Computed values

| Compound | Space group | Case | Method | Computed band-gap energy [eV] |
|---|---|---|---|---|
| Ba3Sn2O7 | Cmmm | -2.4% biaxial strain in the (100) plane, other dimensions held | hybrid DFT (HSE06) | 3.70 |
| C12H14Cl4N4O2Pt | P-1 | at 4.5 GPa | MVS | 1.96 |